First-principles data

| Crystal | Symmetry | Theory | Net moment [μB per atom] |
|---|---|---|---|
| Sc2(SO3)3 | P63/m, #176 | r2SCAN meta-GGA | 0.00 |
| Sr-Ca-Bi compound Sr3Ca5Bi4 | P4mm, #99 | r2SCAN meta-GGA | 0.00 |
| CaLuFeO4 (calcium lutetium iron oxide) | P4/nmm, #129 | r2SCAN+U | 0.00 |
| C5H2N3Cl | P1 | r2SCAN+D4 | 0.00 |